Calculated properties

cryolite-type Na$_{3}$CuF$_{6}$ (P2$_{1}$/c, monoclinic) | r²SCAN | electron density of states mass: 12 m_e | effective density of conduction states at 300 K: 1e+21 per cm³ | distance to the next conduction band of its spin: 0.00 eV | distance to the conduction bottom of the other spin: 4.98 eV | hole density of states mass: 27 m_e | effective density of valence states at 300 K: 3.5e+21 per cm³
NaHF$_{2}$ (sodium hydrogen difluoride) (R$\bar{3}$m, rhombohedral) | r²SCAN | electron density of states mass: 0.63 m_e | effective density of conduction states at 300 K: 1.2e+19 per cm³ | hole mass: 5.8 m_e | hole density of states mass: 13 m_e | effective density of valence states at 300 K: 1.1e+21 per cm³ | distance to the next valence band: 0.00 eV